When the (1 0 0) surface of tetragonal CoCeGeH (P4/nmm) (9.9 Å slab) is calculated with hybrid DFT (HSE06), the ionization energy is 3.36 eV. When the (0 0 1) surface of orthorhombic InMgBr3 (Pnma) (15.1 Å slab) is calculated with DFT (LDA), the ionization energy is 6.09 eV. We ran DFT (r2SCAN) on the (100) surface of In4GaAs5 (I-4) (19.0 Å film) and found that its ionization energy is 4.78 eV. When the (001) surface of SrGeN2 (P21/c) (10.5 Å film) is calculated with hybrid DFT (HSE06), the ionization energy is 3.80 eV. We ran DFT (r2SCAN) on a film, in (10-10) orientation, of SnSc2MgO6 (about 9 Å thick, orientation given in the ordered crystal's axes, with aluminum in place of the outermost scandium) and found that its ionization energy is 6.06 eV. We ran hybrid DFT (HSE06) on the (1 0 0) surface of tetragonal PtTl2Cl5Br (I4mm) (13.8 Å slab) and found that its ionization energy is 7.70 eV. When a 2D sheet of rhombohedral ZnPbTe2 (R3m) (3 layers thick) is calculated with sX-LDA (remark: doubtful), the ionization energy is 5.59 eV. We ran HSE12s+SOC on the (0 1 0) surface of monoclinic AlGaSSe2 (Cc) (11.5 Å slab) and found that its ionization energy is 6.62 eV. When the (11-20) surface of KZn4P3 (R-3m) (6.0 Å film) is calculated with hybrid DFT (HSE06), the ionization energy is 4.70 eV. We ran WC on the (1 0 0) surface of orthorhombic CaBaGe (Pnma) (12.7 Å slab) and found that its ionization energy is 2.97 eV. When the (11-20) surface of trigonal GaIrBaO6 (P312) (10.4 Å slab) is calculated with hybrid DFT (HSE06), the ionization energy is 6.73 eV. When the (0 0 1) surface of monoclinic TiRbSe2 (C2/c) (8.3 Å slab) is calculated with GAM, the ionization energy is 4.01 eV. When the (110) surface of Pb2SSe (I41/amd) (8.5 Å film) is calculated with hybrid DFT (HSE06), the ionization energy is 5.01 eV. We ran N12-SX on the (1 1 0) surface of orthorhombic lanthanum orthotantalate (11.4 Å slab) and found that its ionization energy is 6.61 eV. When the (0 1 0) surface of monoclinic Zn3Mg2SSe4 (Cm) (8.1 Å slab) is calculated with DFT (LDA), the ionization energy is 6.18 eV. When the (11-20) surface of rhombohedral SnPbTe2 (R-3m) (9.0 Å slab) is calculated with SCAN, the ionization energy is 4.65 eV.